Computed values

[r2SCAN with a full core hole] non-crystalline In–Ga–Zn oxide with [In]:[Ga]:[Zn] = 10:1:1, O atom (of those within 4 Å) whose 1s level changes most at an O vacancy (charge 0) (remark: such values missed their lab check; a learned potential made the glass; some sites may ionize in a larger cell; some sites aren't minima in HSE06; some sites include a lasting rearrangement of the glass): centroid of the O K-edge X-ray absorption spectrum between 528 and 548 eV, broadened by 1 eV, aligned to the experimental peak of ZnO and averaged over the 6 sites where O is coordinated by 3 In = 538.12 eV, centroid of the O K-edge X-ray absorption spectrum between 528 and 548 eV, broadened by 1 eV, aligned to the experimental peak of ZnO and averaged over the 8 sites where O is coordinated by 4 In = 538.11 eV, O K-edge XAS onset shift vs. the same atom without the defect (mean of 26 sites) = -0.40 eV, change in onset energy of an atom's O K-edge absorption on introducing the defect, lowest of 26 sites = -0.84 eV, highest value over 26 sites of the oxygen K-edge X-ray absorption onset shift, referenced to the same atom without the defect = 0.23 eV, SD (1σ) of the shift in O K-edge XANES onset energy over 26 sites = 0.24 eV